## 4H-SiC (P6$_{3}$mc), vanadium-on-silicon substitution next to an aluminum-on-silicon substitution, 4H polytype, charge -1, spin 1/2, on the hexagonal site of Si and the quasi-cubic site of Si, about Cs symmetry, nucleus: Si with 4 C at 1.86 to 1.89 Å, 3.1 Å from the atom with the most spin, mean of 4 alike
r²SCAN on HSE06 geometries results
remark: the isotropic part lacks core polarization
²⁹Si Fermi contact term: -32.7 MHz
b(²⁹Si) (A∥ = a + 2b): -1.63 MHz

## Si, antimony–platinum defect pair (Sb$_{\mathrm{Si}}$–Pt$_{\mathrm{Si}}$), charge 0, spin 1/2, about Cs symmetry, nucleus: Si with 1 Pt at 2.30 Å and 3 Si at 2.32 to 2.41 Å, 2.3 Å from the atom with the most spin, mean of 2 alike
HSE06 results
remark: rough, as it's sensitive to the k-mesh; the isotropic part lacks core polarization
²⁹Si Fermi contact term: -13.0 MHz
b(²⁹Si) (A∥ = a + 2b): -4.68 MHz

## β-Si$_{3}$N$_{4}$ (P6$_{3}$/m), osmium-on-silicon substitution (Os$_{\mathrm{Si}}$), charge +1, spin 1/2, about Cs symmetry, nucleus: Si with 4 N at 1.71 to 1.75 Å, 3.06 Å from the atom with the most spin, mean of 2 alike
HSE06 results
remark: the isotropic part lacks core polarization
²⁹Si Fermi contact term: 4.74 MHz
b(²⁹Si) (A∥ = a + 2b): -0.47 MHz